DFT results

compound  symmetry  method  result
Ta4MoSe10 (tantalum molybdenum selenide)  No. 160  r2SCAN+rVV10  mean atoms-in-molecules (AIM) basin volume for Ta 13.8 Å³; mean atoms-in-molecules (AIM) basin volume for Mo 14.5 Å³; mean atoms-in-molecules (AIM) basin volume for Se 26.0 Å³
LiNiPdO4 (lithium nickel palladium oxide)  No. 74  r2SCAN+U  mean atoms-in-molecules (AIM) basin volume for Li 3.2 Å³; mean atoms-in-molecules (AIM) basin volume for Ni 7.6 Å³; mean atoms-in-molecules (AIM) basin volume for Pd 10.8 Å³; mean atoms-in-molecules (AIM) basin volume for O 12.5 Å³
Zr-Co-Sn compound Zr2CoSn2  No. 12  r2SCAN  mean atoms-in-molecules (AIM) basin volume for Zr 16.4 Å³; mean atoms-in-molecules (AIM) basin volume for Co 17.1 Å³; mean atoms-in-molecules (AIM) basin volume for Sn 25.5 Å³
C6H5NO2S3  No. 14  r2SCAN+rVV10  mean atoms-in-molecules (AIM) basin volume for C 8.3 Å³; mean atoms-in-molecules (AIM) basin volume for H 6.4 Å³; mean atoms-in-molecules (AIM) basin volume for O 18.1 Å³; mean atoms-in-molecules (AIM) basin volume for N 10.7 Å³; mean atoms-in-molecules (AIM) basin volume for S 24.0 Å³